Task: estimate the PBEsol result for the (321) surface of La4As3 (I-43d).
Answer: surface energy 1.02 J/m²

Q: What does r2SCAN give for Mn8Si (Fmm2)?
A: The volume is 13.5 Å³ per atom.